Calculated properties

According to HSE06+D3(BJ), C22H18O2 (P-1, no. 2) (pressure: 1 GPa) has a computed band gap of 2.99 eV. At the MACE-MPA-0 (machine-learned potential) level, SnGeIn4Se8 (R3m, no. 160) shows a heat of formation of -0.42 eV/atom.